* c-silicon, interstitial Cr next to Ga at a substitutional site, charge 0, spin 5/2, about C3v symmetry, nucleus: Si with 4 Si at 2.32 to 2.35 Å, 4.82 Å from the atom with the most spin, mean of 3 alike: HSE06 (remark: the isotropic part lacks core polarization) smallest-magnitude principal value of the ²⁹Si hyperfine tensor -5.00 MHz, median-magnitude eigenvalue of A(²⁹Si) -5.00 MHz, largest-magnitude principal value of the ²⁹Si hyperfine tensor -5.96 MHz
* S diffusion in the Ru bulk: PBEsol (remark: the same calculation in r2SCAN missed its lab check) diffusion activation energy Q, including any defect formation 3.23 eV
* In-Ga-O in the amorphous phase (In:Ga at. ratio 1:5), nearest metal to an H on metal at an O vacancy holding two H (charge +2): HSE06 ΔSCF on r²SCAN geometries (remark: not checked against measurements; a learned potential made the glass; without the cell's charged background, about 0.2 eV higher per unit of positive charge; some sites include a lasting rearrangement of the glass) site-averaged Ga 2p CLS (9 Ga sites, site BE minus mean Ga BE in the defect-free film) 0.23 eV, minimum Ga 2p core-level shift (CLS) across 9 Ga sites, referenced to the mean Ga binding energy in the defect-free film -0.12 eV, Ga 2p core-level shift (CLS) from the mean Ga 2p BE of the defect-free film, maximum across the 9 sites that are Ga 0.58 eV, average Ga 2p BE shift for the 4 sites with 3 O and 1 H nearest neighbors (vs. the Ga mean in the defect-free film) 0.37 eV, average Ga 2p BE shift for the 5 sites with 4 O and 1 H nearest neighbors (vs. the Ga mean in the defect-free film) 0.12 eV
* an O vacancy near the interface of amorphous Al2O3 on monolayer MoS2, 1.5 Å into the amorphous Al2O3 from interface 1: HSE06+D3(BJ) (remark: one site in one model; shallow levels aren't counted; includes a wider rearrangement of the stack; a lower structure may be missing) charge state stable throughout the bandgap of single-layer MoS₂ 2 e
* zincblende SiGe (F-43m, cubic), Ga atom occupying a Si lattice site next to a Ga atom occupying a Si lattice site, chemically ordered alloy, defect charge -1, total spin 1/2, approximate point group C_2v: r²SCAN on HSE06 geometries (remark: the cell is far too small for this state) spin population summed over all Ga atoms 0.08 electrons, spin population summed over all Ge atoms 0.56 electrons, spin population summed over all Si atoms 0.36 electrons
* α-cristobalite SiO2(101) with 4.9 single silanols per nm², band of the rock of CH3 bonded to N (the highest in wavenumber of 3 such; 3 modes per cell) at the reacting site after the step O-H* + Mo(NMe2)4 → O-Mo(NMe2)3* + HNMe2, 1.6 nm² cell: PBEsol (remark: not checked against measurements; the product may have lower forms) IR intensity per cell with the field normal to the surface 4.4 km/mol
* monoclinic gallium oxide, Os atom occupying a Ga lattice site, gallium site having 6 oxygen neighbours, mean distance 2.00 Å, excess of spin-up over spin-down worth 2 μB at charge +1 and 1 μB at charge 0: HISS (remark: such values missed their lab check) reorganization energy in charge state +1, from the optimized geometry of charge state 0 0.90 eV, Huang–Rhys factor on the q = +1 potential energy surface, starting from the q = 0 structure 14, effective phonon energy at charge +1, +1/0 configuration coordinate 56 meV, reorganization energy in charge state 0, from the optimized geometry of charge state +1 0.88 eV, Huang–Rhys factor on the q = 0 potential energy surface, starting from the q = +1 structure 15, effective phonon energy at charge 0, +1/0 configuration coordinate 54 meV
* neutral complex [Ag(C₃H₃O₄)(H₂O)₃] in water, tetrahedral, singlet, ligand bound by 1 carboxyl O, protonated at carboxyl O; ligand, in any protonation state: malonate: B3LYP-D4/C-PCM with 12 explicit outer waters average distance from silver to the coordinated carboxyl oxygen 2.309 Å, mean Ag–O(water) bond distance 2.499 Å, no. of H-bonds donated to outer H₂O 5, number of H-bonds accepted by the solute from the outer waters 7
* WF₆ on unpassivated GaSb(110), adsorbed without dissociation, 0.63/nm²: r²SCAN+rVV10 (remark: this method missed its lab check; the gap nearly closes, so it's sensitive to the cell and method) E_ads (negative for stable adsorption) -0.45 eV
* hexagonal lanthanum oxide (P-3m1, trigonal), Si atom occupying a La lattice site next to a F atom occupying an O lattice site, charge +1, spin 1/2, on the O site with 6 La at a mean 2.73 Å, about C1 symmetry, nucleus: O with 4 La at 2.32 to 2.43 Å, 4.57 Å from the atom with the most spin: HSE06 (remark: this charge is never the stable one; the cell is far too small for this state) isotropic ¹⁷O HFCC -2.62 MHz, ¹⁷O anisotropic hfi parameter (A∥ − a)/2 -4.27 MHz, ¹⁷O nuclear quadrupole coupling e²Qq/h 0.98 MHz, quadrupole asymmetry parameter 0.84, site spin magnetisation (Voronoi-cell integration) 0.080 electrons, local p-channel spin population (PAW-sphere projection) 0.017 electrons
* monoclinic hafnium oxide (P2₁/c, monoclinic), La atom occupying a Hf lattice site next to a F atom occupying an O lattice site, charge -1, spin 1/2, on the O site with 3 Hf at a mean 2.08 Å, about C1 symmetry, nucleus: Hf with 7 O at 2.04 to 2.25 Å, 5.62 Å from the atom with the most spin: HSE06 (remark: hardly checked against measurements for such a metal; this charge is never the stable one; the orbital term is left out, and may be large; the isotropic part lacks core polarization) A_iso(¹⁷⁷Hf) 17.0 MHz, axial part (A∥ − A_iso)/2 of the ¹⁷⁷Hf hyperfine tensor -0.42 MHz
* a regular Si-O bond near the interface of SiO2 on Si(001), 0.7 Å into the amorphous SiO2 from interface 1, total charge 0, reaction: among the atoms of Si-O + HF, a step that breaks F-H and forms Si-F and O-H: RPBE (remark: one path at one site in one model; not checked against measurements) energy of the reaction-path end point relative to the neutral site and HF at infinite separation 1.00 eV
* gas-phase dissociative electron attachment e⁻ + SeCl(OSiMe3) → SeCl + OSiMe3⁻: CCSD(T)//ωB97X-D3(BJ) (remark: not checked against measurements) thermodynamic threshold (T = 0 K) -0.11 eV
* gas-phase dissociative ionization e⁻ + Ni(vtms)(CO)3 → Ni(CO)3⁺ + SiMe3(vinyl) + 2 e⁻, vtms: vinyltrimethylsilane: r²SCAN-D4//ωB97X-D3(BJ) (remark: not checked against measurements; the double hybrid and the other functionals disagree) thermodynamic threshold (T = 0 K) 9.64 eV
* diamond-cubic germanium, Ir at a substitutional site, charge state q = 0, spin S = 1/2, defect density 1×10²⁰ cm⁻³, relaxation time approximation at 300 K: r²SCAN + T-matrix and Boltzmann transport (remark: this method missed its lab check; leaves out scattering by the defect's spin or reorientation) cut-off frequency below which phonon modes account for 50% of the lattice heat conduction 1.0 THz, phonon mean free path (MFP) at which cumulative κ reaches 50% of the total 490 nm
* orthorhombic Hf₀.₅Zr₀.₅O₂ capacitor with TiN(111) electrodes, Zr atom (bonded to 1 H at 2.05 Å and 6 O at 2.13 to 2.40 Å; bonded to the added H; 2.5 Å into the orthorhombic Hf0.5Zr0.5O2 from the electrode's outer plane that the polarization points towards) at interstitial H (1.8 Å into the orthorhombic Hf0.5Zr0.5O2 from the electrode's outer plane that the polarization points towards) in a stack: LAK ΔSCF on r²SCAN geometries (remark: atoms' shifts narrowly missed their lab check; one small model of the interface; the stack's own moments are left out; a final state screened by an electron from the metal, up to 1 eV under the poorly screened one; the oxide's binding energies are probably too high) Zr 3d binding energy relative to gas-phase ZrF₄ (solid referenced to the Fermi level, gas to the vacuum level) -10.04 eV
* gaseous NbF5(NMe3)⁺, doublet, in loosely held pieces, cation of: pentafluoro(trimethylamine)niobium: ωB97X-D3(BJ) zero-point energy 3.593 eV
* Ga-Zn-O in the amorphous phase (Ga:Zn at. ratio 1:5), Zn atom (with a share of the trapped electrons; neighbours O at 1.94, 1.98 and 2.46 Å; nearest metal Ga at 2.42 Å; 1.51 Å from the defect) at an O vacancy with one H 2.8 Å away (charge -1; as H on metal; the missing O was bonded to 1 Ga and 2 Zn; the metals nearest to the vacant site are Zn at 1.5 Å, Ga at 1.6 Å, Zn at 1.9 Å, Zn at 3.2 Å and Zn at 3.5 Å): r2SCAN (remark: not checked against measurements; a learned potential made the glass; metals trap two of the electrons, and in HSE06 such forms are almost never as stable as charge +1; without the cell's charged background, about 0.2 eV higher per unit of positive charge; with the core hole its sign may differ) Zn 1s binding energy shift without final-state effects, relative to the Zn average in the defect-free film 0.73 eV, initial-state ΔBE(Zn 1s) vs. the same atom without the defect 0.77 eV
* rutile titanium dioxide, Tc atom occupying a Ti lattice site, charge 0, spin 3/2, about D2h symmetry: PBEsol on HSE06 geometries spin population summed over all O atoms 0.63 electrons, spin population summed over all Tc atoms 2.04 electrons, spin population summed over all Ti atoms 0.34 electrons
* sublimation 1/2 Ti2(C5Me5)2F6(s) → TiC10F3H15(g), molecular solid, P21/c, 6 f.u. per primitive cell: r²SCAN+rVV10//rev-vdW-DF2 (remark: the same calculation in rev-vdW-DF2 missed its lab check on differences between like compounds) static sublimation energy without vibrational contributions 118.4 kJ/mol, approximate solid-to-gas enthalpy change at 298 K (static energy change − 2RT) 113.5 kJ/mol
* fcc Ag(111) / bcc W(110) junction, listed bottom to top, 14:15 surface-cell match, strain ≤ 1.6%, close-packed rows parallel: r2SCAN (remark: an idealized interface) interface distance d_int between the bottom Ag and top W slabs 2.44 Å, shortest distance from Ag atoms in the lower slab to W atoms in the upper slab 2.83 Å
* a-In–Ga–Zn–O with cation ratio In:Ga:Zn = 2:1:2, O atom (bonded to 2 Ga and 1 Zn; 2.12 Å from the defect) at an O vacancy holding two H (charge +2; as one H on metal and a hydroxyl; the missing O was bonded to 2 In and 1 Zn; nearest metals In at 1.8 Å, Zn at 2.5 Å, Zn at 2.7 Å, In at 2.8 Å and Zn at 3.2 Å): r2SCAN (remark: such values missed their lab check; a learned potential made the glass; the structure isn't a minimum in HSE06; includes a lasting rearrangement of the glass) ¹⁷O quadrupole coupling constant (C_Q) 4.57 MHz, η (EFG) 0.63
* GeCl₂F₂ + HF → GeClF₃ + HCl (gas-phase protonolysis): transition-state theory with Eckart tunneling on ωB97M-V//ωB97X-D3(BJ) (remark: this method missed its lab check on rates) common logarithm of the limiting high-pressure reaction probability per collision at 100 °C -17.1, common logarithm of the limiting high-pressure reaction probability per collision at 200 °C -14.4, common logarithm of the limiting high-pressure reaction probability per collision at 300 °C -12.5, common logarithm of the limiting high-pressure reaction probability per collision at 400 °C -11.3
* gaseous PtBr4, name: platinum tetrabromide: binary-encounter-Bethe (BEB) theory on G0W0 levels//ωB97X-D3(BJ) (remark: not checked against measurements; a ground state's spin is unsure) ionization rate constant K_iz for Maxwellian electrons at T_e = 2 eV 8.4e-16 m³/s, ionization rate constant K_iz for Maxwellian electrons at T_e = 3 eV 6.7e-15 m³/s, ionization rate constant K_iz for Maxwellian electrons at T_e = 5 eV 4.1e-14 m³/s, ionization rate constant K_iz for Maxwellian electrons at T_e = 10 eV 1.9e-13 m³/s
* zincblende indium phosphide, Mn atom occupying an In lattice site, total magnetic moment 4 μB for q = 0 and 5 μB for q = -1: r2SCAN (remark: depends on the cell's size; such values missed their lab check) emission bandwidth at 0 K for electron capture by a center of charge 0 0.11 eV, emission FWHM at 0 K for hole capture in charge state -1 0.09 eV
* cleavage of Si-O in Si(CH₂OH)(OH)₂-OSiH₃ by F⁻ in water, Si(CH₂OH)(OH)₂-OSiH₃ being a cluster model of either a low-k film or a silane monolayer, 1 M etchant, 3 more waters treated explicitly, associative channel: ωB97M-V/SMD//B3LYP-D4 (remark: this method missed its lab check) electronic complexation energy (reactant complex minus separated reactants) -64.5 kJ/mol, electronic energy ΔE of the first TS (formation of the silicon-fluorine bond) with the isolated reactants as zero -54.3 kJ/mol, relative electronic energy of the adduct intermediate (separated reactants set to zero) -67.6 kJ/mol, second-step (Si–O bond scission) transition-state electronic energy relative to the reactants at infinite separation -30.7 kJ/mol, ΔE_el(separated reactants → product complex) -45.6 kJ/mol
* MgO (Fm-3m), Tc on Mg's site, charge +2, spin 3/2, about Oh symmetry, nucleus: Mg with 6 O at 2.05 to 2.15 Å, 3.04 Å from the atom with the most spin, mean of 12 alike: PBEsol on HSE06 geometries (remark: the isotropic part lacks core polarization) isotropic hyperfine constant a(²⁵Mg) -0.83 MHz, ²⁵Mg axial hyperfine parameter b (A∥ = a + 2b) -0.17 MHz
* rutile tin dioxide (P4₂/mnm, tetragonal), Zn atom occupying a Sn lattice site next to a F atom occupying an O lattice site, charge 0, spin 1/2, about Cs symmetry, nucleus: Sn with 6 O at 2.03 to 2.09 Å, 4.8 Å from the atom with the most spin, mean of 2 alike: PBEsol on HSE06 geometries (remark: the isotropic part lacks core polarization) ¹¹⁹Sn isotropic hyperfine parameter 30.7 MHz, anisotropic part (A∥ − a)/2 of the ¹¹⁹Sn hyperfine interaction -0.51 MHz
* In-Zn-O in the amorphous phase (In:Zn at. ratio 5:1), H atom (of a hydroxyl; nearest O at 0.975 and 1.98 Å; its O has In at 2.18 Å (which has 6 O), In at 2.29 Å (6 O), In at 2.56 Å (6 O)) at interstitial H (charge +1; as a hydroxyl; nearest metals Zn at 2.5 Å, In at 2.6 Å, In at 2.7 Å, In at 2.9 Å and In at 3.1 Å): HSE06 on r²SCAN geometries (remark: such values missed their lab check, which had only other elements; a learned potential made the glass) C_Q(²H) 0.267 MHz, η (EFG) 0.01
* bilayer of GaSe-type Ga2SSe (S-Ga-Ga-Se from the bottom) midway between AbbA BaaB and AbbA CbbC stacking, registry given bottom first, anions in caps: rev-vdW-DF2 (remark: not checked against measurements; sensitive to the choice of valence shells) ΔE w.r.t. AbbA BaaB stacking 12.46 meV per unit cell, vdW gap d_vdW (atomic plane to atomic plane) 3.294 Å
* Ga dangling bond with three N back-bonds plus an added Cl atom near the interface between SiO₂ and the polar faces of Al₀.₂₅Ga₀.₇₅N, site in Al₀.₂₅Ga₀.₇₅N, distance to interface 1 = 0.6 Å, Al₀.₂₅Ga₀.₇₅N(0001) metal face next to SiO₂: HSE06 (remark: one site in one model; the site was built around H, so may be tight; a lower structure may be missing; the passivant doesn't stay bonded at the defect; the defect moves or rebonds away from this site; not checked against measurements) energy gain on capture of a free Cl atom (positive if bound) without change of the charge state 0 3.69 eV, energy released on binding a free Cl atom when E_F lies at the top of the Al₀.₂₅Ga₀.₇₅N valence band 0.61 eV, Cl binding energy E_b (free-atom reference, positive if bound, E_F at Al₀.₂₅Ga₀.₇₅N midgap) 2.47 eV, energy released on binding a free Cl atom with the Fermi level at the bottom of the Al₀.₂₅Ga₀.₇₅N conduction band 3.69 eV
* H interstitial near the SiO₂/GaN(1-100) interface, on the a-SiO₂ side, 1.9 Å from interface 2, bonds: 1 O at charge +1, 1 Si at charge -1: TASK (remark: one site in one model; shallow levels aren't counted; its depth differs with its charge) preferred charge state in the p-type limit (Fermi level at the GaN VBM) 1 e, charge state with the lowest formation energy for E_F at the CBM of GaN -1 e